Calculated properties

When a Zn atom (with a share of the trapped electrons; neighbours O at 2.06, 2.10 and 2.24 Å; nearest metal Zn at 2.57 Å; 1.67 Å from the defect) at an O vacancy (charge 0; the missing O was bonded to 1 In and 2 Zn; nearest metals Zn at 1.7 Å, Zn at 1.7 Å, In at 2.5 Å, Ga at 3.6 Å and Zn at 3.6 Å) in amorphous InGaZnO4 generated with a cooling rate of 270 K/ps is calculated with HSE06 on r²SCAN geometries (remark: such values missed their lab check; a learned potential made the glass), the quadrupole coupling C_Q of ⁶⁷Zn is 19.8 MHz and the field-gradient asymmetry η is 0.81.
When a Zn atom (bonded to 4 O; 3.11 Å from the defect) at interstitial H (charge -1; as a hydroxyl; nearest metals Zn at 2.0 Å, Zn at 2.2 Å, Zn at 2.6 Å, In at 2.6 Å and Zn at 2.7 Å) in amorphous ternary oxide containing indium and zinc in a mole ratio of 1 to 3 is calculated with r2SCAN (remark: such values missed their lab check; a learned potential made the glass; it may ionize in a larger cell; metals trap two of the electrons, and in HSE06 such forms are almost never as stable as charge +1), the quadrupole coupling C_Q of ⁶⁷Zn is -11.6 MHz and the field-gradient asymmetry η is 0.71.
We ran r2SCAN on a Zn atom (neighbours O at 1.99, 2.05, 2.05 and 2.14 Å; H at 1.82 Å; nearest metal In at 2.74 Å; 1.82 Å from the defect) at interstitial H (charge -1; as H on metal; nearest metals Zn at 1.8 Å, In at 1.9 Å, In at 2.8 Å, Zn at 3.1 Å and Ga at 3.3 Å) in amorphous oxide with a metal composition of In:Ga:Zn = 3:1:2 (remark: such values missed their lab check; a learned potential made the glass; usually not the lowest form at this charge) and found that its quadrupole coupling C_Q of ⁶⁷Zn is -9.7 MHz and its field-gradient asymmetry η is 0.88.
We ran r2SCAN on a Zn atom (bonded to 5 O; 3.41 Å from the defect) at an O vacancy (charge 0; the missing O was bonded to 1 Ga and 3 Zn; nearest metals Ga at 1.6 Å, Zn at 1.6 Å, Zn at 1.9 Å, Zn at 2.5 Å and Zn at 3.3 Å) in amorphous oxide with a metal composition of In:Ga:Zn = 1:3:6 (remark: such values missed their lab check; a learned potential made the glass) and found that its quadrupole coupling C_Q of ⁶⁷Zn is 15.3 MHz and its field-gradient asymmetry η is 0.37.